Computed values

* cubic BaLa3Pd (space group Pm-3m, #221): WC energy of formation -0.11 eV/atom
* GdIr3Pt2 (space group P6/mmm): DFT-HSE06 energy of formation -0.52 eV/atom
* LaSc2NC2 (space group P-3m1): DFT-PBEsol energy of formation -0.44 eV/atom
* tetragonal ScRhAu2 (space group P4/mmm, #123): PET-MAD-S 1.6 (machine-learned potential) energy of formation -0.68 eV/atom
* orthorhombic TaPt2Cu (space group Pmmm, #47): SCAN (remark: doubtful: it includes the strain energy of another functional's geometry) energy of formation -0.65 eV/atom
* tetragonal AgAuZnSiTe4 (space group I-4, #82): DFT-r2SCAN energy of formation -0.16 eV/atom
* cubic Ba2SrSeO6 (space group Fm-3m, #225): BLYP (remark: doubtful: it includes the strain energy of another functional's geometry) energy of formation -2.11 eV/atom
* trigonal Pt3Cd2 (space group P-3m1, #164): r2SCAN+SOC energy of formation -0.15 eV/atom
* orthorhombic LaYGa2 (space group Amm2, #38): DFT-r2SCAN energy of formation -0.72 eV/atom
* rhombohedral CdZn6S7 (space group R3m, #160): r2SCAN+rVV10 (remark: doubtful: it includes the strain energy of another functional's geometry) energy of formation -0.98 eV/atom
* monoclinic indium sulfide bromide (InSBr) (space group C2/m, #12): r2SCAN+rVV10 energy of formation -0.98 eV/atom
* hexagonal LuAuO2 (space group P6_3/mmc, #194): mBEEF energy of formation -2.43 eV/atom
* orthorhombic CaAg4P2 (space group Cmmm, #65): MS-B86bl (remark: doubtful: it includes the strain energy of another functional's geometry) energy of formation -0.29 eV/atom
* cubic TiCu7 (space group Fm-3m, #225): DFT-PBEsol energy of formation 0.08 eV/atom
* cubic HfPdAgGa (space group F-43m, #216): PET-OMat-S (machine-learned potential) energy of formation -0.40 eV/atom
* Sn2Pb2SSe2Te (space group Pmm2): DFT-PBEsol energy of formation -0.42 eV/atom
* Pd2ZnAl (space group P4/mmm): PET-OMat-S (machine-learned potential) energy of formation -0.73 eV/atom
* Al5N4Sb (space group I-4m2): DFT (LDA) energy of formation -1.21 eV/atom
* tetragonal RbKS (space group P4/nmm, #129): DFT-PBEsol energy of formation -1.04 eV/atom
* monoclinic Mg2HgZnSeTe3 (space group Cm, #8): DFT (LDA) (remark: doubtful: it includes the strain energy of another functional's geometry) energy of formation -0.57 eV/atom
* tetragonal Y3Zn2Si (space group P4/mmm, #123): r2SCAN+SOC energy of formation -0.46 eV/atom
* trigonal SnGe4Pb7 (space group P3m1, #156): DFT-PBEsol energy of formation 0.19 eV/atom
* BaSr2Ca2Te5 (space group C2/m): MACE-MPA-0 (machine-learned potential) energy of formation -1.72 eV/atom
* tetragonal CuNb2Sb3 (space group P-4m2, #115): DFT-HSE06 (remark: doubtful: it includes the strain energy of another functional's geometry) energy of formation -0.28 eV/atom
* orthorhombic Ta6TeS3 (space group Amm2, #38): r2SCAN+D3(BJ) energy of formation -0.67 eV/atom
* rhombohedral BaIrNiAu (space group R3m, #160): DFT-PBEsol energy of formation -0.09 eV/atom
* tetragonal TiZrGe (space group I4/mmm, #139): DFT-HSE06 (remark: doubtful: it includes the strain energy of another functional's geometry) energy of formation -0.49 eV/atom
* BaInAu2Zn (space group I-4m2): r2SCAN+SOC energy of formation -0.59 eV/atom
* tetragonal MoIr2Cu (space group I4/mmm, #139): DFT-r2SCAN energy of formation -0.15 eV/atom
* monoclinic Al5P2As3 (space group C2, #5): r2SCAN+D3(BJ)-ATM (remark: doubtful: it includes the strain energy of another functional's geometry) energy of formation -0.66 eV/atom
* CaIrRuGe2 (space group I-4m2): DFT-PBEsol energy of formation -0.61 eV/atom
* Ag2ZnTiS4 (space group I-4): SevenNet-0 (machine-learned potential) energy of formation -0.68 eV/atom